Simulation summary

According to r2SCAN, MgRhSn4 (I4/mcm) has an interband ε2 (3 eV) of 21 and an interband ε2 (5 eV) of 7.8.
According to r2SCAN, V2Hf (I4/mmm, No. 139) has a plasma frequency of 3.52 eV, a rms Fermi velocity of 3.00 ×10⁵ m/s, a resistivity times mean free path of 13.1 ×10⁻¹⁶ Ω m², a lowest plasma frequency of 3.24 eV, a highest plasma frequency of 3.66 eV and a resistivity times mean free path along best axis of 12.0 ×10⁻¹⁶ Ω m².
According to r2SCAN, Ni8Co3 (C2/m, No. 12) has an electrons per atom (filled shells, Co 3d) of 7.7, a band centre from the Fermi level (filled shells, Co 3d) of -3.01 eV, an electrons per atom (filled shells, Ni 3d) of 8.8 and a band centre from the Fermi level (filled shells, Ni 3d) of -2.42 eV.
At the r2SCAN+U level, Mn2BiSrO6 (I4mm, No. 107) shows an electrons per atom (filled shells, Bi 6s) of 1.8, a band centre from the Fermi level (filled shells, Bi 6s) of -9.47 eV, an electrons per atom (filled shells, Bi 6p) of 1.3, a band centre from the Fermi level (filled shells, Bi 6p) of -4.32 eV, an electrons per atom (filled shells, Mn 3d) of 4.8 and a band centre from the Fermi level (filled shells, Mn 3d) of -4.39 eV.
At the r2SCAN level, Sc4GeTeSe2 (P2/m) shows a colour CIELAB (L*) of 67, a colour CIELAB (a*) of 0.00, a colour CIELAB (b*) of 7 and a colour CIELAB (C*) of 7.
According to r2SCAN, HfGe2 (P6_222, No. 180) has a plasma frequency of 5.28 eV, a rms Fermi velocity of 7.53 ×10⁵ m/s, a resistivity times mean free path of 13.7 ×10⁻¹⁶ Ω m², a lowest plasma frequency of 4.99 eV, a highest plasma frequency of 5.42 eV and a resistivity times mean free path along best axis of 12.8 ×10⁻¹⁶ Ω m².
At the r2SCAN level, AuIrSr2N (P4/mmm, No. 123) shows an elastic constant (C11) of 118 GPa, an elastic constant (C12) of 28.4 GPa, an elastic constant (C13) of 37.0 GPa, an elastic constant (C33) of 371 GPa, an elastic constant (C44) of 24.5 GPa and an elastic constant (C66) of 24.8 GPa.
According to r2SCAN shifted to the HSE06 gap with spin–orbit coupling, PbTl2RbBr5 (Immm, No. 71) has a refractive index at 589 nm (along a) of 2.38, a refractive index at 589 nm (along b) of 2.23 and a refractive index at 589 nm (along c) of 2.38.
At the r2SCAN level, BaCaZnS3 (Cmcm) shows a hole mass (along a) of 0.98 m_e, a hole mass (along c) of 1.0 m_e and a hole mass (along b) of 1.8 m_e.
According to r2SCAN, AuPd6Sc (P4/mmm, No. 123) has a formation energy of -0.47 eV/atom.
At the r2SCAN level, Al2Fe15Zr2 (R-3m, No. 166) shows a site moments (Zr) of -0.65 μB and a site moments (Al) of -0.11 μB.
According to r2SCAN, CaPt2GeSi (P4/nmm) (remark: metallic, and in good metals electrons carry most of the heat) has a bulk over shear modulus of 4.30, a longitudinal sound speed of 4.17 km/s, a transverse sound speed of 1.76 km/s, a mean sound speed of 1.99 km/s, a Debye temperature of 225 K and a minimum lattice thermal conductivity of 0.62 W/(m K).